Computed values

gas-phase reaction AuCl(vtms) → AuCl + SiMe3(vinyl), vtms: vinyltrimethylsilane by PBE0-D3(BJ) -> shortest Au-C distance to the leaving ligand in the reactant 2.145 Å, longest Au-C distance to the leaving ligand in the reactant 2.154 Å, total Wiberg-Mayer bond order to the leaving ligand 0.79, Bader charge on the leaving ligand in the reactant 0.17 e, electronic dissociation energy to unrelaxed fragments 240 kJ/mol
W segregant at the N-terminated Mo(110)/TiN(111) coincidence interface, most stable site, one solute atom per 0.98 nm², matched at 14:13 surface cells, rotated by 0.8°, TiN strained by 0.2% and -2.7% by DFT-r2SCAN (remark: an idealized interface, with no sites tried inside the TiN) -> shortest W-Mo distance from the solute 2.70 Å, shortest W-N distance from the solute 3.62 Å, Bader charge of the W solute -0.17 e, Hirshfeld magnetic moment of the W solute 0.00 μB, Voronoi volume of the W solute 15.9 Å³